α-cristobalite SiO<sub>2</sub>(101) at a hydroxyl coverage of 4.9 nm⁻² (one OH per silanol Si), reaction O-AlMe2* + Me2NNH2 → O-AlMe(NHNMe2)* + CH4 (co-reactant's ligand exchange; following O-H* + AlMe3 → O-AlMe2* + CH4; the grafted Al is bonded to one O and one OH of the surface), periodic cell with a 1.63 nm² cross section by r2SCAN+rVV10 (remark: not checked against measurements; includes a rearrangement of the surface) -> ΔE<sub>ads</sub> of the pre-reaction complex (negative when bound) -1.20 eV
Ge(100)-(2×1), with one H on each dimer atom, reaction Ge-H* + GaMe3 → Ge-GaMe2* + CH4 (ligand exchange on a hydrogen-ended surface), 1.28 nm² cell by ωB97M-V//r2SCAN+rVV10 with a CCSD(T) cluster correction (remark: not checked against measurements) -> adsorption energy of the reactant before it reacts (negative values mean binding) -0.58 eV, reaction energy after desorption of the gaseous product, relative to the separated reactants -1.13 eV, E(adsorbed products) − E(separated reactants), before desorption -1.30 eV, product desorption energy 0.16 eV
β-Si3N4(0001) with 6.0 NH2 and 6.0 NH per nm², etch step (*N)SiF3 + HF(g) → *NH + SiF4(g) (HF breaking the last Si-N back bond; once the site has reacted with 2 HF; the site also has a dative bond), 1.50 nm² cell by HSE06-D3(BJ)//r2SCAN+rVV10 (remark: not checked against measurements; other bonds change too; the reference surface relaxed to a lower form) -> ΔE<sub>ads</sub> before reaction (negative if bound) -0.69 eV, ΔE<sub>r</sub> from isolated reactants to desorbed products -0.49 eV